ordered ScTe₀.₂₅Se₀.₇₅ in Pmmm, orthorhombic, neutral point defect V_Sc (site 3 of 3), 32-atom cell; DFT-r2SCAN; density of states within about 0.4 eV of the Fermi energy: 0.596 states/eV per atom
SrMgCu₂Ga₂ in C2/m, monoclinic, point defect In_Mg, 1 in 4; DFT-r2SCAN; density of states within about 0.4 eV of the Fermi energy: 0.358 states/eV per atom
ordered CoSi₀.₇₅Ge₀.₂₅ in Cm, monoclinic; DFT-r2SCAN; density of states within about 0.4 eV of the Fermi energy: 0.534 states/eV per atom; mixing energy relative to CoGe and CoSi in the C2/m structure: 10.11 meV atom⁻¹
Hf₃SSe₃Te₂ in P3m1, trigonal, point defect Sb_S, 1 in 4; TM; density of states within about 0.4 eV of the Fermi energy: 0.229 states/eV per atom